DFT results

| Crystal | Symmetry | Method | Result |
|---|---|---|---|
| Ga5IrCo4 | P4/mmm | r2SCAN | absorption of a small sphere in water (400 to 700 nm) 17 μm²/μm³; absorption of a small sphere in water (700 to 1350 nm) 6.8 μm²/μm³ |
| BiInBa2O | P21/m | r2SCAN+rVV10 | nearest neighbours (In–O) 2.16 Å; nearest neighbours (Ba–O) 2.46 Å; nearest neighbours (In–Bi) 3.08 Å |
| NiSbF | Pmn21 | r2SCAN | nearest neighbours (Ni–F) 2.01 Å; nearest neighbours (Ni–Sb) 2.59 Å |
| IrCrYO6 | P-31c | r2SCAN+U | bulk modulus 162 GPa |